* HfZrO4 (#7), point defect Sc(Hf), polar orthorhombic phase, Hf and Zr in alternate (001) planes, charge 0, spin 1/2, about C1 symmetry, nucleus: Hf with 7 O at 2.03 to 2.25 Å, 2.25 Å from the atom with the most spin: PBEsol on HSE06 geometries (remark: a lower, rearranged state exists) site spin magnetisation (Voronoi-cell integration) -0.009 electrons